WSeTe (P-3m1) was studied in RPBE (remark: doubtful: it includes the strain energy of another functional's geometry), where its heat of formation equals -0.19 eV per atom.
L10 FePd (at a pressure of 10 GPa) was studied in PBE, where its atomic volume equals 13.2 Å^3/atom.
MnZnAl4Te8 (C2) was studied in PBEsol, where its net spin moment equals 0.36 μB/atom.
CdLaYO4 (I4mm) was studied in LDA (remark: doubtful: it includes the strain energy of another functional's geometry), where its heat of formation equals -2.54 eV per atom.
Within MACE-MPA-0+D3(BJ) (machine-learned potential), LiBaTiNbO6 (F-43m) is found to have an atomic volume of 12.7 Å^3/atom.
MgSnO3 (R32) was studied in PBEsol, where its heat of formation equals -2.19 eV per atom.
GaAl2N3 (P3m1) (-3% biaxial strain in (0001), no Poisson relaxation) was studied in PBE, where its effective mass of electrons equals 0.31 mₑ.
HfCl4 (P2/c) (-0.75% biaxial strain parallel to (001)) was studied in PBE+D3(BJ), where its calculated band gap E_g equals 3.94 eV.
Within TPSS, LaScO3 (P3m1) is found to have a hole effective mass (harmonic mean over directions) of 1.910 mₑ.
C-type Lu2Si2O7 was studied in revTPSS (remark: doubtful: it includes the strain energy of another functional's geometry), where its heat of formation equals -3.31 eV per atom.
Ti3Zn (Pm-3m) was studied in PBEsol, where its atomic volume equals 15.5 Å^3/atom.
Within PBE, vacancy-ordered double perovskite Rb2WCl6 (Fm-3m) is found to have a VRH Poisson's ratio of 0.274, an isotropic aggregate V_P of 2.234 km/s, a polycrystalline transverse sound velocity of 1.247 km/s and a θ_D^el of 133.5 K.
Ag6GeMoS8 (Pm) was studied in PBE (remark: doubtful: it includes the strain energy of another functional's geometry), where its heat of formation equals -0.23 eV per atom.
ordered AgCl0.5Br0.5 (P4/mmm) was studied in PET-OMAD-S (machine-learned potential), where its atomic volume equals 19.9 Å^3/atom.
Within PBEsol, ordered Cd0.5Hg0.25Zn0.25S (Cm) is found to have a hole effective mass (harmonic mean over directions) of 0.538 mₑ.
Zn3Ga2O6 (R3m) (+1.5% shear deformation between [11-20] and [1-100]) was studied in LDA, where its hole effective mass (harmonic mean over directions) equals 0.889 mₑ.
zinc blende ZnS (F-43m) (uniaxial [110] strain of +1%) was studied in PBEsol, where its calculated band gap E_g equals 1.84 eV. As measured, unstrained ZnS (sphalerite, F-43m) has a band gap of 3.6 eV (at Γ).
Within PET-OMat-S+D3(BJ) (machine-learned potential), HfZr2TiO8 (Cm) (+1.5% biaxial strain in the (010) plane) is found to have a strain energy of 5.847 meV/atom and an avg. in-plane stress (+ = tension) of 4.462 GPa.
Within PBE, vacancy-ordered double perovskite Rb2PtBr6 (Fm-3m) is found to have an atomic volume of 34.5 Å^3/atom.
Within WC, rock salt TiN is found to have a N(E) within ~0.2 eV of E_F of 0.406 states/eV per atom and an average Fermi velocity of 7.259 10⁵ m/s.
Within LDA, ordered Ge0.625Si0.375 (P3m1) (uniaxial [11-20] strain of -1%) is found to have a calculated direct band gap of 0.295 eV.
Within PBEsol, Ca3Mg3Gd2 (R-3m) is found to have a net spin moment of 1.97 μB/atom.
Within rigid-ion Morse (force field), MgZn2O3 (P3m1) (+1.5% biaxial strain in (0001), no Poisson relaxation) is found to have a lowest ω_opt(Γ) (< 0 if imaginary) of 86.15 cm^-1.
ordered TaW0.5Mo0.5Si4 (Cmm2) (-3% biaxial strain parallel to (100)) was studied in r2SCAN, where its N(E) within ~0.4 eV of E_F equals 0.213 states/eV per atom.